Simulation summary

We ran r²SCAN+rVV10 on Ba₂K₂S₆U (space group C2/m) and found that its mean K Bader volume is 22.6 Å3, its mean Ba Bader volume is 27.9 Å3, its mean U Bader volume is 17.5 Å3 and its mean S Bader volume is 36.4 Å3.

We ran r2SCAN meta-GGA on CaMgCu2Ge2 (space group P-3m1) and found that its mean Ca Bader volume is 14.1 Å3, its mean Mg Bader volume is 5.6 Å3, its mean Cu Bader volume is 17.9 Å3 and its mean Ge Bader volume is 25.4 Å3.

When Cu₄Si₄Tb₃ (space group Immm) is calculated with r2SCAN meta-GGA, the mean Tb Bader volume is 16.2 Å3, the mean Cu Bader volume is 14.3 Å3 and the mean Si Bader volume is 19.7 Å3.

We ran r²SCAN+U on Nb₃NiO₂₄P₆ (space group P1) and found that its mean Ni Bader volume is 7.5 Å3, its mean Nb Bader volume is 8.8 Å3, its mean P Bader volume is 2.8 Å3 and its mean O Bader volume is 16.1 Å3.

When Al2VO(BO3)2 (space group R32) is calculated with r²SCAN+U, the mean Al Bader volume is 3.6 Å3, the mean V Bader volume is 11.0 Å3, the mean B Bader volume is 1.6 Å3 and the mean O Bader volume is 16.7 Å3.

When Al₂ScY₆ (space group C2/m) is calculated with r2SCAN meta-GGA, the mean Y Bader volume is 26.6 Å3, the mean Sc Bader volume is 17.4 Å3 and the mean Al Bader volume is 36.8 Å3.

When Ga₂MgPd₂Zr (space group P3̄m1) is calculated with r2SCAN meta-GGA, the mean Mg Bader volume is 5.8 Å3, the mean Zr Bader volume is 14.7 Å3, the mean Pd Bader volume is 22.9 Å3 and the mean Ga Bader volume is 17.4 Å3.

When SrAg2ScF8 (space group P-1) is calculated with r2SCAN meta-GGA, the mean Ag Bader volume is 16.9 Å3, the mean Sr Bader volume is 16.5 Å3, the mean Sc Bader volume is 8.3 Å3 and the mean F Bader volume is 13.8 Å3.

When Co₂O₁₀P₃ (space group C2/c) is calculated with r²SCAN+U, the mean Co Bader volume is 9.8 Å3, the mean P Bader volume is 2.9 Å3 and the mean O Bader volume is 16.2 Å3.

When Ba₃InLaSe₆ (space group R3̄c) is calculated with r²SCAN+rVV10, the mean Ba Bader volume is 27.4 Å3, the mean La Bader volume is 23.1 Å3, the mean In Bader volume is 16.4 Å3 and the mean Se Bader volume is 35.7 Å3.

We ran r2SCAN meta-GGA on AuTi₂W (space group P4/mmm) and found that its mean Ti Bader volume is 10.1 Å3, its mean W Bader volume is 21.7 Å3 and its mean Au Bader volume is 23.3 Å3.

We ran r2SCAN meta-GGA on Co5Pd (space group C2/m) and found that its mean Co Bader volume is 10.9 Å3 and its mean Pd Bader volume is 15.2 Å3.

When MnPd2As (space group Fm-3m) is calculated with r2SCAN meta-GGA, the mean Mn Bader volume is 11.0 Å3, the mean Pd Bader volume is 16.7 Å3 and the mean As Bader volume is 16.7 Å3.

When Ca₂CoO₆W (space group P2₁/c) is calculated with r²SCAN+U, the mean Ca Bader volume is 11.3 Å3, the mean Co Bader volume is 9.0 Å3, the mean W Bader volume is 8.4 Å3 and the mean O Bader volume is 12.7 Å3.

We ran r²SCAN+rVV10 on F₆SnZr (space group P2/c) and found that its mean Zr Bader volume is 9.4 Å3, its mean Sn Bader volume is 19.2 Å3 and its mean F Bader volume is 13.1 Å3.

When RbSnTe₂Tl (space group C2/m) is calculated with r²SCAN+rVV10, the mean Rb Bader volume is 30.2 Å3, the mean Tl Bader volume is 33.8 Å3, the mean Sn Bader volume is 35.3 Å3 and the mean Te Bader volume is 46.6 Å3.